Computed values

| crystal | space group | system | theory | remark | oxygen-17 hyperfine interaction tensor eigenvalue closest to zero [MHz] | intermediate-magnitude principal value of the ¹⁷O hyperfine tensor [MHz] | ¹⁷O principal hyperfine coupling constant (largest in magnitude) [MHz] | core contribution to the ¹⁷O Fermi contact term [MHz] |
|---|---|---|---|---|---|---|---|---|
| monoclinic zirconium(IV) oxide | P2_1/c | substitutional Mn impurity at the Zr site, charge 0, spin 3/2, about C1 symmetry, nucleus: O with 1 Mn at 2.03 Å and 3 Zr at 2.17 to 2.31 Å, 2.03 Å from the atom with the most spin | HSE06 | - | -2.13 | -2.43 | 4.33 | -1.22 |
| HfZrO4 | Pc | Mg on Hf's site next to Y on Hf's site, polar orthorhombic phase, Hf and Zr in alternate (001) planes, charge 0, spin 1/2, about C1 symmetry, nucleus: O with 2 Zr at 2.03 to 2.06 Å and 1 Y at 2.25 Å, 2.66 Å from the atom with the most spin | HSE06 | a lower, rearranged state exists | -0.71 | -0.98 | -14.7 | 3.75 |
| monoclinic HfO2 | P21/c | Tc on Hf's site, charge -2, spin 1/2, about C1 symmetry, nucleus: O with 2 Hf at 1.98 to 2.08 Å and 1 Tc at 2.08 Å, 2.08 Å from the atom with the most spin | HSE06 | - | -3.19 | 4.27 | 6.17 | 1.03 |
| wurtzite zinc monoxide | - | substitutional Ru impurity at the Zn site, charge 0, spin 2, about Cs symmetry, nucleus: O with 3 Zn at 1.95 to 1.98 Å and 1 Ru at 2.08 Å, 2.08 Å from the atom with the most spin, mean of 2 alike | HSE06 | - | -10.6 | -12.7 | -14.8 | 5.04 |